Simulation summary

With BEEF-vdW, we obtain for the (101) surface of Zr4Ag (I4/m) (3.6 Å film) a density of states within about 0.2 eV of the Fermi energy of 1.907 states/eV per atom.

Calculations on the (110) NiBiTe surface (#31) (12.7 Å thin film) with r2SCAN meta-GGA yield a density of states within about 0.2 eV of the Fermi energy of 0.584 states/eV per atom.

Calculations on the (101) Y<sub>3</sub>Ag<sub>2</sub>In surface (#123) (3.4 Å thin film) with r2SCAN meta-GGA yield a density of states within about 0.2 eV of the Fermi energy of 1.113 states/eV per atom.

With PBEsol+SOC, we obtain for Nb<sub>2</sub>CrMn (#225) a density of states within about 0.2 eV of the Fermi energy of 0.808 states/eV per atom.

With r²SCAN+SOC, we obtain for the (11-20) surface of LaIrAs2 (R-3m) (10.2 Å film) a density of states within about 0.2 eV of the Fermi energy of 0.410 states/eV per atom.

Calculations on an atomically thin sheet of PtPdTe<sub>3</sub>S (#156) (2-layer-thick film) with rev-vdW-DF2 (remark: doubtful: the average over energy may be far from the value at the Fermi level itself, and can even change the other way) yield a density of states within about 0.2 eV of the Fermi energy of 0.465 states/eV per atom.

Calculations on Ca<sub>3</sub>Mg<sub>2</sub>Ga<sub>4</sub> (#12) with DFT-LDA yield a density of states within about 0.2 eV of the Fermi energy of 0.472 states/eV per atom.

With HISS, we obtain for the (11-20) Sc<sub>2</sub>ZrO surface (#194) (4.7 Å thin film) a density of states within about 0.2 eV of the Fermi energy of 0.936 states/eV per atom.

Calculations on the (10-10) CaAg<sub>4</sub>ZnGa<sub>2</sub> surface (#166) (3.9 Å thin film) with HSE06 hybrid DFT yield a density of states within about 0.2 eV of the Fermi energy of 0.294 states/eV per atom.

Calculations on the (100) surface of Y2RhSn (P21/m) (11.6 Å film) with HISS yield a density of states within about 0.2 eV of the Fermi energy of 0.511 states/eV per atom.

With optB88-vdW, we obtain for the (110) surface of VPd2Au2 (I4/mmm) (3.9 Å film) a density of states within about 0.2 eV of the Fermi energy of 0.981 states/eV per atom.

With r²SCAN+SOC, we obtain for the (100) IrCu surface (#12) (10.7 Å thin film) a density of states within about 0.2 eV of the Fermi energy of 1.097 states/eV per atom.

Calculations on a sheet of NbMoSe2Te2 (Cm) (2 layers) with DFT-LDA yield a density of states within about 0.2 eV of the Fermi energy of 0.721 states/eV per atom.

Calculations on the (100) HfCoSi surface (#129) (5.5 Å thin film) with HSE06 hybrid DFT yield a density of states within about 0.2 eV of the Fermi energy of 0.563 states/eV per atom.

With DFT (PBEsol), we obtain for the (11-20) surface of MgTi2C (R-3m) (7.7 Å film) a density of states within about 0.2 eV of the Fermi energy of 0.948 states/eV per atom.

Calculations on the (010) surface of MnAl2 (Fddd) (3.9 Å film) with PBEsol+SOC yield a density of states within about 0.2 eV of the Fermi energy of 0.959 states/eV per atom, a max. atomic spin moment m<sub>s</sub> of 2.573 μB and a maximum absolute site-resolved orbital moment m<sub>orb</sub> of 0.034 μB.